Task: estimate the r²SCAN result for HfTiSe$_{4}$ in #4.
Answer: mean separation ⟨d⟩ between hafnium and its 7 closest neighbors 2.717 Å and mean separation ⟨d⟩ between titanium and its 7 closest neighbors 2.655 Å

Q: What does r²SCAN give for HfZrO$_{4}$ in #7?
A: The mean separation ⟨d⟩ between hafnium and its 7 closest neighbors is 2.148 Å and the mean separation ⟨d⟩ between zirconium and its 7 closest neighbors is 2.160 Å.